Calculated properties

r2SCAN+D3(BJ) run on NaLaOsH₆ [F4̄3m], Ba dopant on a Na site, 1 in 8 (remark: doubtful) finished: substitution energy = 1.00 eV
DFT-HSE06 run on Ca₅Pd₂Ge [Fmmm] finished: electronic DOS in a window of about ±0.4 eV centered on the Fermi energy = 0.436 states/eV per atom
DFT-r2SCAN run on ScHf3Pt2, (110) film, about 8 Å thick (on the ordered crystal's own axes), with Y for the outermost Sc finished: workfunction = 3.10 eV
DFT-PBEsol run on Ti2ZnGe3 [Amm2], (010) surface, 7.3 Å film (remark: doubtful: the cells may differ in a second way, such as a distortion that only some of them made, so their differences needn't come from the stated change) finished: surface energy σ = 2.03 J/m^2
DFT-r2SCAN run on TiRhCu4 [F-43m] finished: lattice parameter along the a axis = 6.693 Å
DFT-PBEsol run on SrLa7 [Immm], (100) surface, 9.2 Å film finished: workfunction = 2.83 eV
GAM run on Ba₂CaF₆ [Immm], Cs dopant on a Ba site, 1 in 8 finished: computed largest energy gap near the Fermi level = 6.429 eV, computed highest occupied to lowest unoccupied eigenvalue gap = 0.000 eV
DFT (LDA) run on CrCuAl₂ [P4/mmm], neutral Al-on-Cr antisite, 32-atom cell finished: electronic DOS in a window of about ±0.4 eV centered on the Fermi energy = 0.540 states/eV per atom, spin polarization near the Fermi level = 2.10 %, net spin magnetic moment per cell = 13.44 Bohr magnetons, largest local magnetic moment (spin contribution) = 2.293 Bohr magnetons
TM run on HfAuAg [P4/nmm], (100) surface, 5.1 Å film (remark: doubtful: it includes the strain energy of another functional's geometry) finished: surface energy σ = 1.99 J/m^2
DFT-PBEsol run on Zr₃MoRu₂Si₃ [Cm], neutral missing Zr atom (site 1 of 2), 27-atom cell, from the pure elements finished: formation energy = 4.98 eV
r2SCAN+SOC run on In₃NAsSb [Cm], (010) surface, 4.1 Å film (remark: doubtful: it includes the strain energy of another functional's geometry) finished: surface energy σ = 0.39 J/m^2
DFT-HSE06 run on HfTi₅NbN₇ [Imm2], Mo dopant on a Ti site (site 5 of 5), 20% Mo finished: electronic DOS in a window of about ±0.4 eV centered on the Fermi energy = 0.258 states/eV per atom